Calculated properties

[DD-RSH-CAM] monoclinic ordered Ga0.125Al0.875N (space group No. 8), C_Al, ordered compound, not a random alloy, Wyckoff site 4b, 4 × N at d_avg = 1.89 Å (remark: a further charge may be stable; this method missed its lab check): lower limit of the stable charge states = -3 e
[DD-RSH-CAM] orthorhombic Si2CN4 (space group No. 41), S_N, Wyckoff 8b site, 1-fold coordinated by C, mean neighbour distance 1.21 Å (remark: a charge may not be stable; the carriers may be the host's own; this method missed its lab check): lower limit of the stable charge states = -3 e
[hybrid DFT (HSE06)] zircon-type ZrSiO4, Ti_Si (remark: this method missed its lab check): lower limit of the stable charge states = -1 e
[r2SCAN with HSE06 band edges] bixbyite Dy2O3, Ru_i (remark: a lower state may be missing; a further charge may be stable): lower limit of the stable charge states = -2 e